Computed values

ZnF2(110), reaction Zn(en)* + 2 F* → Zn vacancy + ZnF2(en)(g) (en = ethylenediamine) at a top Zn atom (originally bonded to 5 F), 1.65 nm² cell | rev-vdW-DF2//r2SCAN+rVV10 (remark: not checked against measurements) | desorption energy of the etch product 4.41 eV